DFT results

formula; system; theory; remark; ΔEB(Ga 2p) with respect to the pristine-film Ga average [eV]
amorphous-phase InGaZnO4; "Ga atom (neighbours O at 1.82, 1.86 and 1.87 Å; H at 1.60 Å; nearest metal Ga at 3.14 Å; 1.6 Å from the defect) at an O vacancy holding two H (charge 0; as two H on metals; the missing O was bonded to 1 In, 1 Ga and 1 Zn; nearest metals Ga at 1.8 Å, Zn at 2.2 Å, In at 2.3 Å, Zn at 2.8 Å and Ga at 3.6 Å)"; LAK ΔSCF on r²SCAN geometries; "not checked against measurements; a learned potential made the glass; includes a lasting rearrangement of the glass"; 0.28